With the study of a defect (r2SCAN+rVV10, against HSE06's band edges), we obtain for H_i in PdP2H2 [No. 14] a defect's formation energy in mid-gap, under the growth that favours it of 1.40 eV.
With the study of a defect (r2SCAN+rVV10, against HSE06's band edges), we obtain for interstitial H in Zr6CCl12 [R-3] a defect's formation energy in mid-gap, under the growth that favours it of 1.30 eV.